Simulation summary

* CuAu-ordered copper aluminum diselenide (P-4m2), for T = 300 K: r2SCAN+rVV10 wavenumber below which modes carry 50% of the heat in a polycrystal with 100 nm grains 46 1/cm, wavenumber below which modes carry 90% of the heat in a polycrystal with 100 nm grains 124 1/cm
* Zn2SiS4 (I-42m), for T = 600 K: r2SCAN wavenumber below which modes carry 50% of the heat in a polycrystal with 100 nm grains 60 1/cm, wavenumber below which modes carry 90% of the heat in a polycrystal with 100 nm grains 85 1/cm
* RbNdW2O8 (C2/c), at 600 K: r2SCAN wavenumber below which modes carry 50% of the heat in a polycrystal with 100 nm grains 59 1/cm, wavenumber below which modes carry 90% of the heat in a polycrystal with 100 nm grains 454 1/cm
* Lu2CdS4 (Fd-3m), for T = 300 K: r2SCAN wavenumber below which modes carry 50% of the heat in a polycrystal with 100 nm grains 46 1/cm, wavenumber below which modes carry 90% of the heat in a polycrystal with 100 nm grains 114 1/cm
* LiHoW2O8 (P2/c), for T = 300 K: r2SCAN wavenumber below which modes carry 50% of the heat in a polycrystal with 100 nm grains 74 1/cm, wavenumber below which modes carry 90% of the heat in a polycrystal with 100 nm grains 516 1/cm
* LBO (LiB3O5) (Pna21), at 600 K: r2SCAN wavenumber below which modes carry 50% of the heat in a polycrystal with 100 nm grains 94 1/cm, wavenumber below which modes carry 90% of the heat in a polycrystal with 100 nm grains 611 1/cm
* Ag2CuAsS4 (I-4), for T = 300 K: r2SCAN wavenumber below which modes carry 50% of the heat in a polycrystal with 100 nm grains 35 1/cm, wavenumber below which modes carry 90% of the heat in a polycrystal with 100 nm grains 137 1/cm
* ordered Mg0.2Cd0.8S (R3m), for T = 300 K: r2SCAN+rVV10 wavenumber below which modes carry 50% of the heat in a polycrystal with 100 nm grains 53 1/cm, wavenumber below which modes carry 90% of the heat in a polycrystal with 100 nm grains 141 1/cm